Calculated properties

BaCaZr$_{2}$O$_{6}$ (space group Imm2) / r²SCAN / 5p-projected electron count per Ba site in the occupied bands: 5.9 / DOS-weighted average of E − E$_{VBM}$ over occupied Ba 5p states: -10.08 eV / 4d-projected electron count per Zr site in the occupied bands: 1.8 / DOS-weighted average of E − E$_{VBM}$ over occupied Zr 4d states: -2.65 eV / 2p-projected electron count per O site in the occupied bands: 5.1 / DOS-weighted average of E − E$_{VBM}$ over occupied O 2p states: -1.59 eV